Calculations on Ti<sub>4</sub>WRu<sub>3</sub> (No. 123) with r2SCAN yield an a-axis length of 3.077 Å, a c of 12.50 Å, a density ρ of 9.522 g/cm3 and an avg. NN distance r<sub>NN</sub> of 2.667 Å. Calculations on AgHgPSe4 (Pc) with PET-OMAD-S+D3(BJ) (machine-learned potential) yield an incompressibility of 47 GPa. With SevenNet-l3i5 (machine-learned potential), we obtain for beta-Al2TiO5 (Cmcm) a volume per atom of 10.5 Å³/atom. Calculations on Y<sub>2</sub>RuNiZn (No. 44) (+1% biaxial strain in the (001) plane) with r2SCAN yield a softest optical mode frequency at q = 0 (negative if unstable) of 85.95 cm-1. With DD-RSH-CAM, we obtain for K2AgAs (Cmcm) a calculated band gap of 2.03 eV. Calculations on MgScCo<sub>4</sub> (No. 216) with OFR2 (remark: doubtful: it includes the strain energy of another functional's geometry) yield a formation energy of -0.21 eV atom⁻¹. Calculations on ordered Rb<sub>0.8</sub>K<sub>0.2</sub>H (No. 166) with r2SCAN+D4 (remark: without LO-TO splitting) yield an ω<sub>max</sub>(Γ) of 768 cm-1. With WC, we obtain for HfTiCu (No. 107) (+3% uniaxial strain along [100]) an electronic DOS in a window of about ±0.2 eV centered on the Fermi energy of 0.634 states/eV per atom, a Fermi velocity averaged over the Fermi surface of 3.264 10⁵ m/s, an E<sub>strain</sub> of 6.183 meV atom⁻¹ and a uniaxial stress (+ tensile, − compressive) of 4.074 GPa. Calculations on trimagnesium dinitride (No. 194) (-1.5% biaxial strain in the (0001) plane) with SevenNet-0 (machine-learned potential) yield an E<sub>strain</sub> of 5.051 meV atom⁻¹ and an avg. in-plane stress (+ = tension) of -4.294 GPa. Calculations on RbSiH<sub>2</sub> (No. 5) with HSE06 yield an effective mass of electrons of 0.49 m₀. Calculations on NiO (P42/mmc) with PBEsol+DMFT yield a largest local d moment surviving at long times in the paramagnet of 1.803 μ_B and a largest instantaneous d-shell magnetic moment of 1.859 μ_B. With PBEsol0, we obtain for LiTeO<sub>3</sub>F (No. 12) a calculated smallest valence-to-conduction band gap at the same k-point of 5.035 eV. Calculations on HfSnSe (No. 129) with PET-OMAD-S (machine-learned potential) yield a formation energy of -0.76 eV atom⁻¹. Calculations on KNaAsH (P3m1) with HSE06 yield a calculated band gap of 1.45 eV. With PET-OMat-S (machine-learned potential), we obtain for Ag<sub>3</sub>SbO<sub>4</sub> (No. 218) (+2% uniaxial strain along [110], other dimensions held) an E<sub>strain</sub> of 0.849 meV atom⁻¹ and a uniaxial stress (+ tensile, − compressive) of 0.955 GPa. With HSE06, we obtain for InAl<sub>4</sub>SbAs<sub>4</sub> (No. 160) (-1% biaxial strain in the (11-20) plane) a calculated band gap of 1.36 eV.